Simulation summary

We ran PET-OMAD-S (machine-learned potential) on BaFCl (P-6m2) and found that its mean lattice thermal conductivity at 300 K is 1.958 W/(m K), its lattice thermal conductivity across the c axis at 300 K is 2.253 W/(m K), its lattice thermal conductivity along the c axis at 300 K is 1.366 W/(m K) and its mean lattice thermal conductivity at 300 K with a single isotope of each element is 1.964 W/(m K).

When alpha-Li2O (+0.5% uniaxial strain along [001]) is calculated with PET-MAD-S 1.6 (machine-learned potential), the mean lattice thermal conductivity at 300 K is 26.59 W/(m K), the lattice thermal conductivity across the c axis at 300 K is 26.05 W/(m K), the lattice thermal conductivity along the c axis at 300 K is 27.66 W/(m K) and the mean lattice thermal conductivity at 300 K with a single isotope of each element is 27.90 W/(m K).